Computed values

a single Zn adatom at a B step (with a triangular microfacet) of Zn(0001) was studied in r²SCAN+rVV10, where its energy at the step's foot relative to the terrace equals -0.790 eV. Within LAK on r²SCAN geometries, an O atom (bonded to 1 In and 2 Ga; 2.96 Å from the defect) at an O vacancy (charge 0; the missing O was bonded to 4 Ga; nearest metals Ga at 1.9 Å, Ga at 1.9 Å, Ga at 2.4 Å, Ga at 2.8 Å and Ga at 3.1 Å) in a-In-Ga-O (cation ratio In:Ga = 1:5) (remark: such values missed their lab check; a learned potential made the glass; includes a lasting rearrangement of the glass) is found to have a quadrupole coupling C_Q of ¹⁷O of 6.39 MHz. SiH3(NMe2) adsorbed on AlN(10-10), with one F on each top Al and one H on each top N (undissociated, 1.08 molecules/nm²) was studied in RPBE-D3//r²SCAN+rVV10 (remark: not checked against measurements), where its adsorption energy (negative if bound) equals -0.48 eV. Within LAK on r²SCAN geometries, an In atom (neighbours O at 2.04, 2.15, 2.30, 2.34 and 2.39 Å; H at 1.85 Å; nearest metal Zn at 3.03 Å; 1.85 Å from the defect) at an O vacancy holding two H (charge 0; as two H on metals; the missing O was bonded to 2 In and 1 Zn; nearest metals Zn at 2.0 Å, In at 2.1 Å, Zn at 2.9 Å, In at 3.1 Å and Zn at 3.4 Å) in amorphous In-Ga-Zn oxide (In:Ga:Zn = 2:1:2) (remark: such values missed their lab check, which had only other elements; a learned potential made the glass; includes a lasting rearrangement of the glass) is found to have a quadrupole coupling C_Q of ¹¹⁵In of -385 MHz and a field-gradient asymmetry η of 0.44. gaseous AsMe2(OSiMe3) (name: dimethyl(trimethylsiloxy)arsine) was studied in ωB97M-V without VV10//ωB97X-D3(BJ), where its dipole moment equals 0.74 D. A F dopant on an O site (FO) in quartz-type GeO₂ (N↑ − N↓ equivalent to 1 μB at q = 0 and 0 μB at q = -1, higher-lying local minimum at q = 0) was studied in r²SCAN (remark: one charge is never the lowest (negative U); it has rearranged away from the named sites; this method missed its lab check), where its transition level above valence band (0/-1) equals 2.87 eV and its transition level below conduction band (0/-1) equals 1.34 eV. A surface O atom (bonded to 2 Hf, and to Hf of the adsorbate; 0.6 Å below the adsorbate-free surface's top heavy atom; one of 2 alike) beside the adsorbed product of the step O-Hf(C5H5)(NMe2)2* + H2O → O-Hf(C5H5)(NMe2)(OH)* + HNMe2 (earlier: HfCp(NMe2)3 binds at O-H and loses NMe2 as HNMe2) on OH-terminated m-HfO₂(001) (7.6 bridging OH nm⁻²) (adsorbed at an areal density of 0.95/nm²) was studied in r²SCAN+rVV10 (remark: the product may have lower forms), where its shortest bond length O-Hf equals 2.08 Å, its longest bond length O-Hf equals 2.17 Å and its bond length O-Hf (to the adsorbate) equals 2.10 Å. the gas-phase dissociation Si(nBu)Cl3 → SiCl3 + nBu was studied in CCSD(T)//ωB97X-D3(BJ) (remark: not checked against measurements), where its bond dissociation energy at 0 K equals 3.96 eV.